Calculated properties

Calculations on manganese palladium germanide (MnPd6Ge) (space group P4/mmm) with DFT-r2SCAN yield a Mn atomic magnetic moment μ(Mn) of 4.19 μB.

Calculations on cesium sodium plutonium iodide (Cs3NaPu2I9) (space group C2/m) with r2SCAN+U yield a Pu atomic magnetic moment μ(Pu) of 5.29 μB.

With DFT-r2SCAN, we obtain for SrCa2Ga intermetallic (space group Cmcm) a Sr atomic magnetic moment μ(Sr) of 0.08 μB and a Ca atomic magnetic moment μ(Ca) of 0.07 μB.

With r2SCAN+U+rVV10, we obtain for NaFe3Cl12 (space group R3c) a Fe atomic magnetic moment μ(Fe) of 3.75 μB.